Computed values

Formula	Space group	Case	Theory	Remark	Result
Al5Cu4Co	C2/m, monoclinic	-	r²SCAN	-	bulk modulus 135 GPa
AuRbCs4O2Se	P4/mmm, tetragonal	-	rSCAN	doubtful: it includes the strain energy of another functional's geometry	formation energy -1.14 eV per atom
Zn2SSe	P-4m2, tetragonal	-	GGA-PBEsol	-	formation energy -0.73 eV per atom
C8H7BrO2	P-1, triclinic	at 4 GPa	DFT-LDA	doubtful	hole mass (harmonic mean over directions) 2.088 m_e
C10H8Br2F2Sb2Pd	P-1, triclinic	-	DFT-LDA	doubtful: it includes the strain energy of another functional's geometry	formation energy -0.01 eV per atom
SnPb2SiP4	I-4, tetragonal	-	r²SCAN	-	formation energy 0.02 eV per atom
ZnCo4Si3	R3, rhombohedral	-1.6% biaxial strain in the (0001) plane	r²SCAN	doubtful	energy relative to the unstrained cell 7.892 meV/atom
HfLaSbO6	P312, trigonal	-1% biaxial strain in the (11-20) plane	r²SCAN	-	volume 14.2 Å³ per atom